Calculated properties

r2SCAN meta-GGA run on tetragonal CaPd4As2 in P42/mnm finished: formation energy = -0.70 eV per atom
HSE06 hybrid DFT run on triclinic C24H34N2O12 in P-1 finished: theoretical band gap = 3.06 eV
r²SCAN+rVV10 run on Nb2S2IBr in Imm2 finished: mean Bader charge (Nb) = 1.47 e, mean Bader charge (S) = -0.92 e, mean Bader charge (I) = -0.48 e, mean Bader charge (Br) = -0.62 e
r²SCAN+rVV10 shifted to the HSE06 gap run on tetragonal K2InCl4F in P4/mmm finished: onset of direct absorption at 1 per μm = 5.33 eV, theoretical onset above band gap = 0.47 eV, onset of direct absorption at 10 per μm = 6.84 eV, direct absorption at 589 nm = 0.00 per μm, efficiency of an ideal solar cell 0.5 μm thick by direct absorption = 0.0 %